DFT results

FeSi-type RuSi [P213], neutral Si-on-Ru antisite, 32-atom cell, Si-rich; PW91 (remark: doubtful: it includes the strain energy of another functional's geometry); E_form: 1.02 eV
sodium tetrathiostannate [P-42_1c, no. 114], (001) surface, 10.4 Å film; DFT (PBEsol); surface energy per unit area: 0.39 J m⁻²
ordered Al0.25Ga0.75P0.25As0.5Sb0.25 [Cm, no. 8]; HSE06+D3(BJ)-ATM (remark: doubtful: it includes the strain energy of another functional's geometry); energy of mixing ΔE_mix (reference states: Ga4PAs2Sb and Al4PAs2Sb, both in space group P-42m): 1.282 meV atom⁻¹
Hg3Zn2CdS3Se3 [P31m, no. 157], (10-10) surface, 12.4 Å film; r2SCAN meta-GGA; average distance from each atom to its closest neighbor: 2.418 Å; vertical distance between the film's topmost and bottommost nuclei: 10.84 Å; separation of the closest pair of atoms: 2.247 Å
PdTe2 [P-3m1]; revPBE (remark: doubtful); Fermi velocity averaged over the Fermi surface: 6.018 10⁵ m/s
GeSi2N4 [P2_1/m, no. 11]; GFN1-xTB (tight binding); average volume per atom: 11.8 Å^3/atom
PtCoSi4 [R-3m, no. 166]; DFT (PBEsol); N(E) within ~0.2 eV of E_F: 0.185 states/eV per atom
PbF4 [I4/mmm], sheet, 1 layer; PBE+D3; E_vac − E_CBM: 7.66 eV
NbWMoS6 [Cm, no. 8], isolated sheet, 1 layer; MACE-MPA-0 (machine-learned potential) (remark: doubtful: it includes the strain energy of another functional's geometry); formation enthalpy: -0.90 eV/atom
YScSiO5 [C2, no. 5]; vdW-DF2; computed maximum bandgap in the neighbourhood of the Fermi energy: 4.535 eV; computed E_LUMO − E_HOMO: 4.535 eV
potassium tetrachloroplatinate(II) [P4/mmm, no. 123]; r2SCAN meta-GGA; a: 7.033 Å; c-axis lattice parameter: 4.127 Å [experiment: a = 6.99, c = 4.13 Å (K2PtCl4 type)]
MgCd2S3 [Imm2, no. 44]; HSE06@PBE; computed band gap: 2.66 eV